First-principles data

| Compound | Case | Theory | Remark | Energy of the transition state less that on the clean surface, both relative to the gas [eV] |
|---|---|---|---|---|
| reaction H2* + Cl* → HCl* + H* on Ru/Si-terminated CsCl-type RuSi(110) precovered with 8.2 Cl per nm² | supercell area of 0.97 nm² | optB88-vdW//rev-vdW-DF2 | the same calculation in rev-vdW-DF2 missed its lab check on clean surfaces' barriers; the layer has a lower arrangement that the search missed; the surface itself rearranges; the layer rearranges into a higher form than its reference, and a lower one may exist; the search may have missed a lower arrangement of the layer; it binds differently on the clean surface | 1.02 |
| HCOOH* → COOH* + H* on Ru(0001) with 3.1 Me-amd per nm² | 1.59 nm² cell, Me-amd: N,N'-dimethylacetamidinate | rev-vdW-DF2 | this method missed its lab check on clean surfaces' barriers; it binds differently on the clean surface; the clean surface's cell may differ in width | 0.51 |
| reaction SiH3N(CH3)2* → SiH2N(CH3)2* + H* on Si-terminated PtSi(011) (axes b < a < c) precovered with 3.8 N(CH3)2 per nm² | supercell area of 1.58 nm² | optB88-vdW//rev-vdW-DF2 | the same calculation in rev-vdW-DF2 missed its lab check on clean surfaces' barriers; it binds differently on the clean surface | 0.88 |
| Si2Cl6* → SiCl2SiCl3* + Cl* over Si-terminated NbSi2(10-12) in the presence of 3.3 N(CH3)2 per nm² | supercell area of 1.53 nm² | r2SCAN+rVV10//rev-vdW-DF2 | the same calculation in rev-vdW-DF2 missed its lab check on clean surfaces' barriers; the layer rearranges into a higher form than its reference, and a lower one may exist; the search may have missed a lower arrangement of the layer; getting through the layer probably has a higher barrier; it binds differently on the clean surface | -0.46 |
| dissociation of adsorbed SiH2Cl2 into adsorbed SiHCl2 and adsorbed H on the Si-terminated (111) surface of CoSi2 precovered with 3.4 ethylcyclopentadienyl (EtCp) per nm² | supercell area of 1.49 nm² | optB88-vdW//rev-vdW-DF2 | the same calculation in rev-vdW-DF2 missed its lab check on clean surfaces' barriers; the layer has a lower arrangement that the search missed; the barrier may be too high, as the path starts above the reactants' lowest state; DFT didn't follow the whole path; the clean surface's cell may differ in width; the clean surface's value is doubtful | 0.20 |
| the reaction SiCl4* → SiCl3* + Cl* on Co/Si-terminated CoSi(100) precovered with 6.8 Cl per nm² | 1.17 nm² cell | RPBE//rev-vdW-DF2 | the surface itself rearranges; the layer rearranges into a higher form than its reference, and a lower one may exist; DFT didn't follow the whole path; it binds differently on the clean surface | 2.49 |
| the reaction CH3CH2OH* → CH3CHOH* + H* on Mo(110) precovered with 1.7 PhEt per nm² | 1.75 nm² cell, PhEt: ethylbenzene | RPBE//rev-vdW-DF2 | the search may have missed a lower arrangement of the layer; the clean surface's cell may differ in width | 0.62 |
| the reaction SiHCl3* → SiHCl2* + Cl* on Si-terminated tetragonal MoSi2(112) precovered with 8.1 CO per nm² | 1.24 nm² cell | optB88-vdW//rev-vdW-DF2 | the same calculation in rev-vdW-DF2 missed its lab check on clean surfaces' barriers; the layer has a lower arrangement that the search missed; the barrier may be too high, as the path starts above the reactants' lowest state; the surface itself rearranges; counts from the reactant's rearranged layer; the top may be too high, as its layer is in a higher form than the reactant's; may include a further rebuilding of the surface; a lower path, on which other bonds change too, may exist; it binds differently on the clean surface | 0.83 |